Q: What does r²SCAN+rVV10 give for α-PbO [P4/nmm] (+1.6% uniaxial strain along [100])?
A: The strain energy E$_s$ is 0.026 meV/atom and the uniaxial stress (+ tensile, − compressive) is 0.029 GPa.

Task: estimate the PBEsol+DMFT result for MoWNbTa [I4/mmm, No. 139] (ε$_{biax}$ = -1.5% in the (001) plane).
Answer: max. long-lived d moment (PM state) 0.056 μB, largest equal-time local magnetic moment of any d shell 1.735 μB and QP mass enhancement 1.044

Task: estimate the optB88-vdW result for MgIn2Sc3Cu6 [Immm] (remark: doubtful: it includes the strain energy of another functional's geometry).
Answer: mixing enthalpy with respect to Fm-3m MgScCu$_2$ and Fm-3m InScCu$_2$ -0.020 meV/atom

Q: What does PBEsol give for ZnMg$_4$O$_5$ [I4/m, No. 87] (ε$_{biax}$ = +1% in the (100) plane)?
A: The wavenumber of the lowest-lying optical phonon at the Brillouin zone centre (negative if imaginary) is 183.5 cm⁻¹, the average κ$_L$ at 300 K is 15.22 W/m-K, the κ$_{lat}$ ⊥ c at 300 K is 15.24 W/m-K, the phonon thermal conductivity along the c-axis at 300 K is 15.19 W/m-K and the orientation-averaged phonon thermal conductivity at 300 K for isotopically pure material is 15.63 W/m-K.

Task: estimate the LDA result for LiYTe2 [I41/amd].
Answer: wavenumber of the lowest-lying optical phonon at the Brillouin zone centre (negative if imaginary) 44.07 cm⁻¹

Q: What does LDA give for AlZn$_2$Sr$_2$ [Immm, No. 71]?
A: The volume per atom is 24 A^3/atom.

Task: estimate the HSE06 result for PbSnHf$_4$As$_6$ [I-42m, No. 121] (ε$_{biax}$ = +1.6% in the (100) plane).
Answer: mean biaxial stress (tension positive) 3.777 GPa

Q: What does TASK give for MgCsSb [P4/nmm, No. 129]?
A: The electron effective mass m* is 0.34 m0.